Simulation summary

crystal	symmetry	system	theory	remark	result
CaAg4P2	Cmmm	neutral phosphorus monovacancy, 35-atom cell, from the pure elements	DFT-PBEsol	-	E_f 0.8 eV
CaPb2Te3	Immm	-	vdW-DF3-opt1	doubtful: it includes the strain energy of another functional's geometry	formation enthalpy -0.8 eV per atom